[r2SCAN ΔSCF on r2SCAN+rVV10 geometries] Ir(111)-(2×2) with 0.25 ML of O in fcc sites, surface Ir atom (bonded to 9 Ir, and to Cl of the adsorbate; 1.2 Å below the adsorbate-free surface's top heavy atom; one of 2 alike) beside intact adsorbed SnCl4, coverage 0.98 × 10¹⁴ cm⁻² (remark: its lab check passed, but had no case like this; at best metastable, as a reacted form is lower): Ir 4f7/2 core-level binding energy (CLBE, Fermi-level reference, aligned to one measured peak) = 60.48 eV, Ir 4f7/2 chemical shift referenced to the substrate's own Ir 4f7/2 line = -0.33 eV, initial-state part of BE(Ir 4f7/2) − BE(substrate Ir 4f7/2) = -0.40 eV, final-state (screening) contribution to the Ir 4f7/2 binding energy shift from the substrate line = 0.07 eV
[r²SCAN] α-cristobalite SiO2(101) with 4.9 F per nm², after adding 0.6 HF per nm², recoil ejection of OH from the surface, center-of-mass impulse on OH along the outward normal, with its O atom 0.61 Å below the highest atom and 1 O-Si bond to the substrate, cell area 1.63 nm², T = 0 K (remark: not checked against measurements): energy required to fully detach neutral OH without re-optimisation of either fragment = 5.98 eV
[ωB97M-V//ωB97X-D3(BJ)] reaction of TiF2I2 with HF to form TiF3I and HI in the gas phase (remark: this method missed its lab check on activation energies): enthalpy of activation at 298 K (singlet pathway, from separated reactants) = 24.1 kJ mol⁻¹
[PBEsol ΔSCF on r2SCAN+rVV10 geometries] bare bixbyite In2O3(111), surface In atom (bonded to 5 O, and to Cl of the adsorbate; 1.3 Å below the adsorbate-free surface's top heavy atom) beside reacted TaCl5 (split into Cl4Ta (on In and O) and Cl (on In)), coverage 0.56 per nm² (remark: its lab check passed, but had no case like this; its calibration, in a metal, may not carry over; other products may be lower): In 3d5/2 binding energy (referenced to the vacuum level of the adsorbate-free surface, calibrated to one measured line) = 449.77 eV